* orthorhombic Cd2ZnSeTe2(010) surface (Cmc21, #36), film 11.4 angstroms in thickness: sX-LDA theoretical minimum vertical band gap 1.849 eV
* L10 VRh, Mn_V, 1 in every 16 substituted: r²SCAN substitution energy E_sub 0.76 eV
* tetragonal BaZn2Ga6 (P4/mmm, #123), v_Zn (q = 0), supercell of 36 atoms: GGA-PBEsol average displacement of first-nearest-neighbor atoms away from the defect site -0.114 Å, greatest distance moved by any host atom 0.185 Å
* BaAuSn, thin film exposing the (11-20) face, approximately 12 Å thick: r²SCAN E_vac − EF 3.52 eV
* cubic antiperovskite Ca3GeO (Pm-3m): r²SCAN K0 64 GPa
* SnPt2S2Se4 (Cm), neutral Sn-on-Pt antisite (next to 6 Se), 36-atom cell, from the pure elements: BEEF-vdW (remark: doubtful: it includes the strain energy of another functional's geometry) formation energy 0.26 eV
* orthorhombic MgSn2O3 (Pmmn, #59), nanosheet, 2 monolayers: rev-vdW-DF2 CBM depth below vacuum 3.01 eV
* monoclinic Ag6ZnGa5(010) surface (C2/m, #12), film 13.1 angstroms in thickness: GGA-PBEsol E_vac − EF 4.36 eV